The reaction Nb-O + H2S → Nb-SH + H-O of one molecule with one Nb-O bond in non-crystalline Nb2O5 (product structure from scission of a representative 2.01 Å bond in a 141° Nb–O–Nb bridge, target Nb originally bound to 5 O, departing O to 2 Nb) was studied in r2SCAN+rVV10 (remark: a learned potential made the glass; the attacked bond doesn't fully break), where its distance from the attacked Nb to the leaving O equals 2.25 Å, its distance from the attacked Nb to the molecule's S equals 2.40 Å, its distance from the molecule's S to the transferred H equals 4.16 Å and its distance from the leaving O to the transferred H equals 0.97 Å.